| crystal | space group | theory | remark | result |
|---|---|---|---|---|
| Er<sub>2</sub>OS<sub>2</sub> | P2<sub>1</sub>/c, monoclinic | HSE06 | 4f levels left out | computed least direct gap 3.72 eV |
| CuSmCaO<sub>3</sub>Cl | P4/nmm, tetragonal | r2SCAN | - | Neel temperature without 4f moments 215 K; mean field temperature without 4f moments 420 K; Curie Weiss temperature without 4f moments -284 K; magnon bandwidth 511 meV; fastest magnon speed 160 km/s |
| La3GaN | Imma | r²SCAN+rVV10 | - | interband ε2 (0.5 eV) 3.8; interband ε2 (0.75 eV) 23; interband ε2 (1 eV) 26; interband ε2 (1.25 eV) 35; interband ε2 (1.5 eV) 32; interband ε2 (2 eV) 18 |
| KAs<sub>4</sub>O<sub>6</sub>At | P6/mmm, hexagonal | HSE06 | - | computed band gap 3.30 eV |